First-principles data

Task: estimate the PET-OMAD-S (machine-learned potential) result for TaSi$_3$C$_4$ (R3m).
Answer: atomic volume 11 Å3/atom

Q: What does HSE06 give for Sc2InGaO6 (P-3m1) (-2% uniaxial strain along [0001])?
A: The mean ε$_{trans}$ is 0.396 %.